{"formula": "CoMo", "sg": "#221", "xc": "r²SCAN", "remark": "not the ground state", "N(E) within ~0.2 eV of E_F [states/eV per atom]": 0.788, "mean magnitude of the group velocity on the Fermi surface [10⁵ m/s]": 5.110, "spin polarization near the Fermi level [%]": 16.12, "isotropic shear modulus μ (Hill approximation) [GPa]": 48.05, "C11 [GPa]": 243.6, "C12 [GPa]": 235.0}